{"formula": "4-atom bismuth nucleus on the clean NiAl(110) surface", "case": "energetically preferred 3D or upright adsorption geometry", "xc": "r2SCAN+rVV10", "shortest Bi-Bi distance within the cluster [Å]": 3.02, "shortest distance to a surface Ni atom [Å]": 2.60, "net Bader charge on the cluster [e]": -0.13, "net Hirshfeld spin moment on the cluster [μB]": 0.0, "adhesion energy against the free cluster frozen in this shape (positive if bound) [eV]": 5.21}
{"formula": "Bi_2/ZnO(10-10) (wurtzite, bare surface)", "case": "minimum-energy surface-parallel geometry", "xc": "r2SCAN+rVV10", "shortest Bi-Bi distance within the cluster [Å]": 2.87, "shortest distance to a surface O atom [Å]": 2.24, "net Bader charge on the cluster [e]": 0.70, "net Hirshfeld spin moment on the cluster [μB]": 0.0, "adhesion energy against the free cluster frozen in this shape (positive if bound) [eV]": 2.33}